Calculated properties

r2SCAN-D4//ωB97X-D3(BJ) gives gaseous VCpF⁻ (quintet, anion of: (cyclopentadienyl)fluorovanadium) (remark: the singlet is spin-contaminated, so the true gap may differ much; a ground state's spin is unsure; the ion is at best metastable) an E_el(S = 0) − E_el(S = 2) of 0.48 eV.